DFT results

Crystal & Symmetry & Case & Method & Magnetic moment per atom [μ_B/atom] \\
\hline
CdPu$_3$ & P4mm & - & rMS-RPBEl & 0.0 \\
VMg$_2$O$_3$ & Immm & uniaxial strain ε = +2% along [010] & N12-SX & 0.0 \\